DFT results

Within DFT (PBE), TiN(001) (thickness t = 8.4 Å) (remark: doubtful: it includes the strain energy of another functional's geometry) is found to have a surface energy of 1.2 J/m2.